DFT results

| crystal | case | functional | remark | core-level Hf 4f7/2 binding energy (from the vacuum level of the adsorbate-free surface, calibrated to one measured line) [eV] |
|---|---|---|---|---|
| amorphous HfO2 with 6.7 F per nm² | surface Hf atom (bonded to 3 O and 3 F, and to O of the adsorbate; 2.7 Å below the adsorbate-free surface's top heavy atom) beside intact adsorbed MoO2Cl2, coverage 0.84 per nm² | r²SCAN ΔSCF on r²SCAN+rVV10 geometries | its lab check passed, but had no case like this; one small patch, and a learned potential made the glass; the surface is metastable, as it has a lower form; its calibration, in a metal, may not carry over; at best metastable, as a reacted form is lower; less sure for a transition metal in a compound | 22.60 |